SrPt2InSi (P4/nmm)
functional: DFT (r2SCAN)
ρ × λ (worst axis): 17.3 ×10⁻¹⁶ Ω m²

BiRh3O6 (Cmmm)
functional: DFT (r2SCAN)
ρ × λ (worst axis): 40.5 ×10⁻¹⁶ Ω m²

SrAg2In2 (I4/mmm)
functional: DFT (r2SCAN)
ρ × λ (worst axis): 18.2 ×10⁻¹⁶ Ω m²

MnIr5 (Cm)
functional: DFT (r2SCAN)
ρ × λ (worst axis): 17.0 ×10⁻¹⁶ Ω m²

Co6AlGe (P4/mmm)
functional: DFT (r2SCAN)
ρ × λ (worst axis): 9.92 ×10⁻¹⁶ Ω m²
degree of transport spin polarisation: 64 %

CrMn3N (Pmn21)
functional: DFT (r2SCAN)
ρ × λ (worst axis): 27.3 ×10⁻¹⁶ Ω m²
degree of transport spin polarisation: 16 %

BaY5Bi6 (C2/m)
functional: r²SCAN+rVV10
ρ × λ (worst axis): 46.6 ×10⁻¹⁶ Ω m²

Cr9CoB6 (I4/m)
functional: DFT (r2SCAN)
ρ × λ (worst axis): 33.9 ×10⁻¹⁶ Ω m²

V2Ni5Ru (Pbam)
functional: DFT (r2SCAN)
ρ × λ (worst axis): 29.6 ×10⁻¹⁶ Ω m²

MgPt2Zn (P4/mmm)
functional: DFT (r2SCAN)
ρ × λ (worst axis): 15.3 ×10⁻¹⁶ Ω m²

Ca4Pd3Au (P4/mmm)
functional: DFT (r2SCAN)
ρ × λ (worst axis): 20.6 ×10⁻¹⁶ Ω m²

LaPt2As2 (I4/mmm)
functional: DFT (r2SCAN)
ρ × λ (worst axis): 18.9 ×10⁻¹⁶ Ω m²

Ba8Pd2Ag (C2/m)
functional: DFT (r2SCAN)
ρ × λ (worst axis): 53.3 ×10⁻¹⁶ Ω m²
degree of transport spin polarisation: -10 %

Ba3InAlGe2 (Imm2)
functional: DFT (r2SCAN)
ρ × λ (worst axis): 456 ×10⁻¹⁶ Ω m²

Co5Ni6Rh (Cmmm)
functional: DFT (r2SCAN)
ρ × λ (worst axis): 8.15 ×10⁻¹⁶ Ω m²
degree of transport spin polarisation: 44 %

Sc3MgNi4 (R-3m)
functional: DFT (r2SCAN)
ρ × λ (worst axis): 9.10 ×10⁻¹⁶ Ω m²

CaMg5In6 (Immm)
functional: DFT (r2SCAN)
ρ × λ (worst axis): 12.0 ×10⁻¹⁶ Ω m²

Ca2Pt2Ge (C2/c)
functional: DFT (r2SCAN)
ρ × λ (worst axis): 37.4 ×10⁻¹⁶ Ω m²

Sc2Co2Si (C2/c)
functional: DFT (r2SCAN)
ρ × λ (worst axis): 53.6 ×10⁻¹⁶ Ω m²

CaAg2Ga3 (P6/mmm)
functional: DFT (r2SCAN)
ρ × λ (worst axis): 14.1 ×10⁻¹⁶ Ω m²

Y2Sc5Ir3 (Cmc21)
functional: DFT (r2SCAN)
ρ × λ (worst axis): 66.8 ×10⁻¹⁶ Ω m²

Ca2Mg3Cu4 (C2/m)
functional: DFT (r2SCAN)
ρ × λ (worst axis): 19.3 ×10⁻¹⁶ Ω m²

Yb2Ni12P7 (P-6)
functional: DFT (r2SCAN)
ρ × λ (worst axis): 28.1 ×10⁻¹⁶ Ω m²

Eu2MgNpO6 (C2/m)
functional: r²SCAN+U
ρ × λ (worst axis): 91.6 ×10⁻¹⁶ Ω m²
degree of transport spin polarisation: 100 %